{"compound": "α-YAl3", "method": "DFT (r2SCAN)", "resistivity at 300 K [μΩ cm]": 15.9}
{"compound": "CaCd4Zn2", "space_group": "I4/mmm", "method": "DFT (r2SCAN)", "resistivity at 300 K [μΩ cm]": 16.9}
{"compound": "Y2Sc2Sn2N", "space_group": "I4/mmm", "method": "DFT (PBEsol)", "resistivity at 300 K [μΩ cm]": 72.6}
{"compound": "312 MAX phase Ti3C2Ge", "method": "DFT (PBEsol)", "resistivity at 300 K [μΩ cm]": 15.3, "observed": "resistivity 28.6 μΩ cm (ceramic)"}
{"compound": "NbCu2", "space_group": "P6/mmm", "method": "DFT (PBEsol)", "resistivity at 300 K [μΩ cm]": 9.1}
{"compound": "Mg2RuGa3", "space_group": "R-3m", "method": "DFT (PBEsol)", "resistivity at 300 K [μΩ cm]": 28.7}
{"compound": "V3CN2", "space_group": "Amm2", "method": "DFT (PBEsol)", "resistivity at 300 K [μΩ cm]": 23.1}
{"compound": "TiVMoPt", "space_group": "F-43m", "method": "DFT (r2SCAN)", "resistivity at 300 K [μΩ cm]": 49.4}
{"compound": "Nb2VZn", "space_group": "P4/mmm", "method": "DFT (PBEsol)", "resistivity at 300 K [μΩ cm]": 37.0}
{"compound": "Nb4InGeN2", "space_group": "P-6m2", "method": "DFT (PBEsol)", "resistivity at 300 K [μΩ cm]": 31.6}
{"compound": "Sc3Ir2Ag", "space_group": "Cmmm", "system": "lattice parameters set to Sc3Ir2Cu values", "method": "DFT (PBEsol)", "resistivity at 300 K [μΩ cm]": 10.8}
{"compound": "Mg2NiAu", "space_group": "Fm-3m", "method": "DFT (r2SCAN)", "resistivity at 300 K [μΩ cm]": 6.2}
{"compound": "V6RhGa", "space_group": "Pm-3", "method": "DFT (PBEsol)", "resistivity at 300 K [μΩ cm]": 103.8}
{"compound": "Mg2LaAg2", "space_group": "I4/mmm", "method": "DFT (r2SCAN)", "resistivity at 300 K [μΩ cm]": 18.8}
{"compound": "Sc3CoAl3Ga2", "space_group": "P-62m", "method": "DFT (r2SCAN)", "resistivity at 300 K [μΩ cm]": 28.9}
{"compound": "Zr3Pt", "space_group": "Pm-3n", "system": "lattice parameters set to Ti3Pt values", "method": "DFT (r2SCAN)", "resistivity at 300 K [μΩ cm]": 42.3}